PBEsol run on BePb2SnTe4 (space group P2/m) finished: softest optical mode frequency at q = 0 (negative if unstable) = -178.5 cm^-1
HSE06 run on Nb2SrBa3O9 (space group P-3m1), (10-10) in-plane biaxial strain of -3% finished: softest optical mode frequency at q = 0 (negative if unstable) = -113.8 cm^-1
r²SCAN run on Co3Fe2Mn (space group P4/mmm) finished: softest optical mode frequency at q = 0 (negative if unstable) = 157.7 cm^-1
PBEsol run on Cd4SSe3 (space group Pmmm), lattice parameters set to Sn4SSe3 values finished: softest optical mode frequency at q = 0 (negative if unstable) = -114.5 cm^-1
rVV10 run on Li2HfCl6 (space group P-31m) finished: softest optical mode frequency at q = 0 (negative if unstable) = 81.18 cm^-1
PBEsol run on GaGeO3 (space group P-31m), -1.2% uniaxial strain along [11-20] finished: softest optical mode frequency at q = 0 (negative if unstable) = 137.0 cm^-1, ⟨ε∞⟩ = 4.088, polarization-averaged long-wavelength refractive index = 2.022
PET-OMat-S (machine-learned potential) run on NbAl2 (space group Cmmm) finished: softest optical mode frequency at q = 0 (negative if unstable) = 163.9 cm^-1
optB88-vdW run on K2CdSnS4 (space group I-4) finished: softest optical mode frequency at q = 0 (negative if unstable) = 39.89 cm^-1
PBEsol run on rock-salt CaO (space group Fm-3m), (111) in-plane biaxial strain of +1.6% finished: softest optical mode frequency at q = 0 (negative if unstable) = 254.9 cm^-1, ⟨ε∞⟩ = 3.848, polarization-averaged long-wavelength refractive index = 1.962, Δn (ne − no) = -0.011 [expt.: unstrained CaO (Fm-3m): electronic permittivity = 3.4 (from n squared); unstrained CaO (lime, Fm-3m): refractive index = 1.838 (at 589 nm)]
r²SCAN run on Be5Pt (space group F-43m), +2.25% shear strain between [001] and [110] finished: softest optical mode frequency at q = 0 (negative if unstable) = 274.4 cm^-1
AM05 run on SiPtO4 (space group P2/m) finished: softest optical mode frequency at q = 0 (negative if unstable) = 144.4 cm^-1
MACE-MPA-0 (machine-learned potential) run on MgGeP2 (space group I-42d), at 1.5 GPa finished: softest optical mode frequency at q = 0 (negative if unstable) = 102.8 cm^-1
PBEsol run on Pb4Sr (space group I4/mmm) finished: softest optical mode frequency at q = 0 (negative if unstable) = 31.06 cm^-1
PET-MAD-S 1.6 (machine-learned potential) run on Al2AuLiS4 (space group I-4) finished: softest optical mode frequency at q = 0 (negative if unstable) = -28.89 cm^-1
rVV10 run on GaSeF (space group P2_1/m) finished: softest optical mode frequency at q = 0 (negative if unstable) = 53.76 cm^-1
HSE06 run on PbSnIn2 (space group I-4m2), +2% uniaxial strain parallel to [010] finished: softest optical mode frequency at q = 0 (negative if unstable) = 56.83 cm^-1
PBEsol run on Ge6Se2Te3S (space group C2) finished: softest optical mode frequency at q = 0 (negative if unstable) = -42.05 cm^-1
r²SCAN run on V2Ag2MgBaO8 (space group P-3), +0.75% uniaxial strain parallel to [1-100] finished: softest optical mode frequency at q = 0 (negative if unstable) = 48.98 cm^-1
r2SCAN+D3(BJ) run on VOCl2Br (space group C2/m), lattice parameters set to TaOCl2Br values finished: softest optical mode frequency at q = 0 (negative if unstable) = -675.7 cm^-1
MACE-MPA-0 (machine-learned potential) run on Cd3MgSeTe3 (space group Pm), lattice parameters set to MgCd3STe3 values finished: softest optical mode frequency at q = 0 (negative if unstable) = 23.61 cm^-1
PBEsol run on Ti2RuSi2 (space group P4/mbm) finished: softest optical mode frequency at q = 0 (negative if unstable) = 63.83 cm^-1
r²SCAN run on rock-salt InN, ε_biax = -2.4% in the (110) plane, all other strains zero finished: softest optical mode frequency at q = 0 (negative if unstable) = 314.5 cm^-1
PBEsol run on Ta2O5 (space group Cmmm), ε_biax = +2.4% in the (010) plane, all other strains zero finished: softest optical mode frequency at q = 0 (negative if unstable) = -228.1 cm^-1, ⟨ε∞⟩ = 5.596, polarization-averaged long-wavelength refractive index = 2.366 [expt.: unstrained Ta2O5 (phase not stated): electronic permittivity = 4.84 (from refractive index squared), refractive index = 2.27 (at 488 nm)]
PBEsol run on monoclinic Cu2SiS3 (space group Cc), shear strain of +1.8% between the [010] and [100] directions finished: softest optical mode frequency at q = 0 (negative if unstable) = 68.83 cm^-1
HSEsol run on Pt3YP (space group P4mm), (001) in-plane biaxial strain of -3% finished: softest optical mode frequency at q = 0 (negative if unstable) = 87.78 cm^-1
r²SCAN run on monoclinic HfO2, at 2 GPa finished: softest optical mode frequency at q = 0 (negative if unstable) = 120.4 cm^-1, direction-averaged lattice contribution to the thermal conductivity at room temperature = 13.50 W/m-K, isotropic average of the lattice thermal conductivity tensor at room temperature in the absence of isotopic disorder = 13.56 W/m-K [expt.: HfO2 (monoclinic, P21/c) at ambient pressure: thermal conductivity = 1.67 W/(m K) (311 K)]
r2SCAN+D3(BJ) run on Sn3Se4Te2 (space group P-3m1), +1.6% [11-20] uniaxial strain, lateral dimensions fixed finished: softest optical mode frequency at q = 0 (negative if unstable) = 16.36 cm^-1
MACE-MPA-0 (machine-learned potential) run on FeCoB2 (space group Amm2) finished: softest optical mode frequency at q = 0 (negative if unstable) = 221.2 cm^-1
SevenNet-0 (machine-learned potential) run on Ga6P2As3Sb (space group P-4m2) finished: softest optical mode frequency at q = 0 (negative if unstable) = 41.34 cm^-1
PET-MAD-S 1.6 (machine-learned potential) run on CdZnI4 (space group P222_1) finished: softest optical mode frequency at q = 0 (negative if unstable) = 25.66 cm^-1
Stillinger-Weber (force field) run on ZnCd3S3Te (space group Pm) finished: softest optical mode frequency at q = 0 (negative if unstable) = 79.30 cm^-1
rigid-ion Morse (force field) run on Sn2ScLiO6 (space group R3), -2.4% uniaxial strain parallel to [0001] finished: softest optical mode frequency at q = 0 (negative if unstable) = 165.4 cm^-1